{"compound": "interstitial H near the interface of nitrided SiO2 on 4H-SiC(11-20)", "system": "5.3 Å into the 4H-SiC from interface 2, bonded to 1 C + 1 Si at charge +1, bonded to 4 Si at charge -1", "method": "HISS", "remark": "one site in one model; a metastable level in HSE06; its depth differs with its charge; the same calculation in HSE06 missed its lab check", "(0/-1) charge transition level above the VBM of 4H-SiC [eV]": 1.51}